- AsFeS (010) in P21/c, no. 14, 11.2-Å-thick slab: DFT (PBE) (remark: doubtful: the gap is so narrow that the bands may be crossed or inverted) calculated min. direct gap 0.313 eV [experimental value: bulk AsFeS (P21/c): band gap = 0.78 eV]